{"compound": "AlCl3", "space_group": "C2/m", "system": "sheet, 3 layers", "method": "PBE+D4", "ionization potential [eV]": 7.88}